crystal; system; method; remark; Bader charge of the reacting N atom at the transition state [e]; Bader charge of the reacting H atom at the transition state [e]; Bader charge of the reacting Ru atom at the transition state [e]; Bader charge of the reacting C atom at the transition state [e]
amorphous Si3N4 film surface with NH2 and NH site densities of 4.3 and 4.3 nm⁻², respectively; "reaction N-H* + Ru(EtCp)2 → N-Ru(EtCp)* + EtCpH (Ru(EtCp)2 = bis(ethylcyclopentadienyl)ruthenium) at a full inhibitor layer of acetic acid (bound by AcOH + NH2* → C2H3O2* + NH3; 4.3 per nm²), less one molecule per cell,, surface cell area 1.16 nm²"; r²SCAN+rVV10; "a spectator ligand has slipped on or left its metal; an unconfirmed saddle; one patch of a glass that a learned potential made; the slab has a lower form"; -1.95; 0.14; 0.79; -0.13